| Formula | Case | Method | Remark | Result |
|---|---|---|---|---|
| a free-standing (-101) film of 8 cation layers cut from monoclinic (P21/c) HfO2 | with 1 H2O taken up on each face per 35 Å² cell | r2SCAN on r2SCAN+rVV10 geometries | not checked against measurements | formation energy relative to monoclinic P21/c bulk and gas-phase H2O at 0 K 197.6 meV per cation |
| t-ZrO2 (101) slab in vacuum (P42/nmc, 5 cation layers) | indexed with a = 3.6 Å, b = 3.6 Å, c = 5.2 Å, coverage of 3 H2O per 45 Å² on each surface | LDA on r2SCAN+rVV10 geometries | not checked against measurements | formation energy relative to monoclinic P21/c bulk and gas-phase H2O at 0 K 2.4 meV per cation; bulk energy difference ΔE, parent phase minus monoclinic (P21/c) phase 54.7 meV per cation |
| polar o-phase (Pca21) Hf0.5Zr0.5O2 (110) film with 8 layers of metal ions and vacuum on both sides | polar c axis, layer-by-layer Hf/Zr ordering, 3 adsorbed H2O per face per 37 Å² surface unit cell | LDA on r2SCAN+rVV10 geometries | not checked against measurements | formation energy relative to monoclinic P21/c bulk and gas-phase H2O at 0 K -163.6 meV per cation; bulk energy difference ΔE, parent phase minus monoclinic (P21/c) phase 43.9 meV per cation |